First-principles data

monoclinic ordered HgAl0.5Ga1.5Se2Te2 (space group C2) was studied in GAM (remark: doubtful: it includes the strain energy of another functional's geometry), where its formation energy referenced to the C2 phases of HgGa2Se2Te2 and HgAl2Se2Te2 equals 0.218 meV per atom. Within r²SCANh, monoclinic ordered HgAl1.5Ga0.5Se2Te2 (space group C2) (remark: doubtful: it includes the strain energy of another functional's geometry) is found to have a formation energy referenced to the C2 phases of HgGa2Se2Te2 and HgAl2Se2Te2 of 0.102 meV per atom.